Computed values

Within DFT-PBEsol, a neutral zinc-on-magnesium antisite (site 3 of 3) in Zn$_2$Cd$_3$Mg$_3$O$_8$ (space group Amm2) (32-atom cell, from the pure elements) is found to have a formation energy E$_f$ of 2.74 eV. A neutral Sr vacancy (9-fold site) in Sr6AuN (space group C2/m) (32-atom cell, from the pure elements) was studied in DFT-PBEsol, where its formation energy E$_f$ equals 1.27 eV. Within DFT-PBEsol, a neutral S interstitial in Zn7S5SeTe (space group R3m) (42-atom cell, from the pure elements) is found to have a formation energy E$_f$ of 1.09 eV. Within DFT-HSE06, a neutral Ga-on-Zn antisite in Ca2LaZn2Ga2 (space group R-3m) (28-atom cell, from the pure elements) (remark: doubtful: it includes the strain energy of another functional's geometry) is found to have a formation energy E$_f$ of -0.42 eV. Within SG4, a neutral P interstitial in Ga4P3Sb (space group P3m1) (32-atom cell, from the pure elements) (remark: doubtful: it includes the strain energy of another functional's geometry) is found to have a formation energy E$_f$ of 1.64 eV. A neutral copper-on-titanium antisite in Al$_2$Cu$_2$Pd$_2$TiZr (space group P$\bar{4}$m2) (32-atom cell, from the pure elements) was studied in r2SCAN+D3(BJ) (remark: doubtful: it includes the strain energy of another functional's geometry), where its formation energy E$_f$ equals 1.72 eV. Within r2SCAN+SOC, a neutral indium-on-palladium antisite (site 4 of 4) in InPd$_9$Mg$_2$ (space group P4/mmm) (24-atom cell, from the pure elements) (remark: doubtful: it includes the strain energy of another functional's geometry) is found to have a formation energy E$_f$ of -0.98 eV. Within DFT-HSE06, a neutral native indium interstitial in Ga$_6$In$_2$N$_7$Sb (space group Pm) (32-atom cell, from the pure elements) (remark: doubtful: it includes the strain energy of another functional's geometry) is found to have a formation energy E$_f$ of 0.42 eV. A neutral Cd vacancy (site 2 of 5) in Cd5ZnS5Se (space group Cm) (36-atom cell, from the pure elements) was studied in DFT-PBEsol, where its formation energy E$_f$ equals 3.85 eV. A neutral hydrogen interstitial in GaIr$_2$Ca$_2$Si (space group P4mm) (24-atom cell, from the pure elements) was studied in r2SCAN+D3(BJ), where its formation energy E$_f$ equals -0.46 eV. Within BLYP, a neutral manganese monovacancy (site 1 of 2) in SnMn$_2$ZnO$_6$ (space group R3) (40-atom cell, from the pure elements) (remark: doubtful: it includes the strain energy of another functional's geometry) is found to have a formation energy E$_f$ of 1.70 eV. Within DFT-HSE06, a neutral molybdenum-on-zirconium antisite (site 2 of 2) in Mo$_2$TiZr$_3$N$_6$ (space group P$\bar{1}$) (36-atom cell, from the pure elements) (remark: doubtful: it includes the strain energy of another functional's geometry) is found to have a formation energy E$_f$ of 2.75 eV. Within N12, a neutral O interstitial in Zr4SnPN2 (space group P-6m2) (32-atom cell, from the pure elements) (remark: doubtful: it includes the strain energy of another functional's geometry) is found to have a formation energy E$_f$ of -2.35 eV. Within r2SCAN+rVV10+SOC, a neutral In-on-Ga antisite (site 1 of 2) in InGa3Sb4 (space group Pmm2) (32-atom cell, from the pure elements) (remark: doubtful: it includes the strain energy of another functional's geometry) is found to have a formation energy E$_f$ of 0.06 eV. A neutral lithium interstitial in Al$_2$Ga$_3$Sc$_3$N$_8$ (space group P$\bar{4}$) (32-atom cell, from the pure elements) was studied in SCAN (remark: doubtful: it includes the strain energy of another functional's geometry), where its formation energy E$_f$ equals 1.46 eV. Within DFT-r2SCAN, a neutral La vacancy in LaRuIn5 (space group P4/mmm) (28-atom cell, from the pure elements) is found to have a formation energy E$_f$ of 3.49 eV. Within r2SCAN+rVV10, a neutral krypton interstitial in Ru$_2$PbO$_6$ (space group P$\bar{3}$1m) (27-atom cell, from the pure elements) is found to have a formation energy E$_f$ of 4.95 eV. A neutral zirconium monovacancy (site 1 of 4) in CrZr$_7$N$_8$ (space group R$\bar{3}$m) (48-atom cell, from the pure elements) was studied in PET-OMat-S (machine-learned potential), where its formation energy E$_f$ equals 2.97 eV. Within r2SCAN+SOC, a neutral gold monovacancy (site 2 of 5) in Zn$_3$AgAu$_{12}$ (space group P4/mmm) (32-atom cell, from the pure elements) (remark: doubtful: it includes the strain energy of another functional's geometry) is found to have a formation energy E$_f$ of 0.50 eV. Within DFT (LDA), a neutral aluminum-on-phosphorus antisite (next to 4 Ga) in AlGa$_3$P$_3$Sb (space group Amm2) (32-atom cell, from the pure elements) (remark: doubtful: it includes the strain energy of another functional's geometry) is found to have a formation energy E$_f$ of 1.97 eV. A neutral native silicon interstitial in PdZr$_2$Si$_2$ (space group P4/mbm) (40-atom cell, from the pure elements) was studied in optB88-vdW (remark: doubtful: it includes the strain energy of another functional's geometry), where its formation energy E$_f$ equals 1.33 eV. Within DFT-PBEsol, a neutral chromium-on-iron antisite in CaTi2O4-type Cr$_2$FeO$_4$ (42-atom cell, from the pure elements) is found to have a formation energy E$_f$ of -0.83 eV. A neutral sulfur monovacancy (site 5 of 5) in Zn$_5$MgS$_5$Se (space group Pm) (24-atom cell, from the pure elements) was studied in r2SCAN+D4, where its formation energy E$_f$ equals 4.27 eV. A neutral tellurium-on-antimony antisite in La$_6$Sb$_2$AsTe$_3$ (space group P$\bar{1}$) (36-atom cell, from the pure elements) was studied in PET-OMat-S (machine-learned potential), where its formation energy E$_f$ equals -0.54 eV.